DFT results

According to rSCAN, BaSr<sub>2</sub>BN<sub>3</sub> [P4/mmm, No. 123] has a theoretical lowest direct band-gap energy E<sub>dir</sub> of 0.449 eV.

According to r2SCAN0, ordered BaSn<sub>0.25</sub>Ge<sub>0.75</sub>O<sub>3</sub> [P1, No. 1] (ε<sub>biax</sub> = +2% in the (001) plane, all other strains zero) has a theoretical lowest direct band-gap energy E<sub>dir</sub> of 5.790 eV.

At the DD-r2SCANH level, YSH [P-6m2, No. 187] shows a theoretical lowest direct band-gap energy E<sub>dir</sub> of 3.268 eV.

At the DFT (PBEsol) level, UCu2P2O10 [C2/m, #12] (remark: doubtful) shows a theoretical lowest direct band-gap energy E<sub>dir</sub> of 0.820 eV.

In experiments on MgSe (zinc blende, F-43m), the band gap is 4.05 eV (300 K). According to MN15, wurtzite MgSe [P63mc] has a theoretical lowest direct band-gap energy E<sub>dir</sub> of 4.714 eV.

At the HSE12 level, Mg4CdHgZn2Se8 [Pm] shows a theoretical lowest direct band-gap energy E<sub>dir</sub> of 2.154 eV.

At the DD-r2SCANH level, C<sub>3</sub>I<sub>3</sub>Sb<sub>3</sub> [R-3c, No. 167] (P = 3 GPa) shows a theoretical lowest direct band-gap energy E<sub>dir</sub> of 1.509 eV.

At the HSE06 hybrid DFT level, LuScO<sub>3</sub> [R-3c, No. 167] shows a theoretical lowest direct band-gap energy E<sub>dir</sub> of 4.696 eV.

According to TPSS, Ca<sub>3</sub>Sc<sub>3</sub>Ge<sub>2</sub>TaO<sub>14</sub> [P321, No. 150] (at the lattice parameters of Ca<sub>3</sub>Sc<sub>3</sub>Si<sub>2</sub>TaO<sub>14</sub>) has a theoretical lowest direct band-gap energy E<sub>dir</sub> of 4.502 eV.

At the GW (G₀W₀@HSE06) level, SnBrI [Pnma] (+1.5% biaxial strain in the (001) plane, other dimensions held) shows a theoretical lowest direct band-gap energy E<sub>dir</sub> of 3.682 eV.

At the GW (G₀W₀@r2SCAN) level, ZnAg<sub>2</sub>GeS<sub>2</sub>Se<sub>2</sub> [Fmm2, No. 42] shows a theoretical lowest direct band-gap energy E<sub>dir</sub> of 1.102 eV.

According to HSE06 hybrid DFT, Hf<sub>3</sub>Si<sub>3</sub>N<sub>8</sub> [C2, No. 5] has a theoretical lowest direct band-gap energy E<sub>dir</sub> of 2.964 eV.

At the PBEsol+D3(BJ) level, silver tetracyanoborate [P-43m, No. 215] shows a theoretical lowest direct band-gap energy E<sub>dir</sub> of 4.251 eV.

At the TASK level, CdTaNO2 [P4mm, #99] shows a theoretical lowest direct band-gap energy E<sub>dir</sub> of 2.289 eV.

According to GW (G₀W₀@r2SCAN), sulphur [P2<sub>1</sub>/c, No. 14] (P = 6 GPa) has a theoretical lowest direct band-gap energy E<sub>dir</sub> of 2.932 eV.

According to r2SCAN+D3(BJ), C6H4S4 [P21/c] (at 6 GPa) has a theoretical lowest direct band-gap energy E<sub>dir</sub> of 0.876 eV.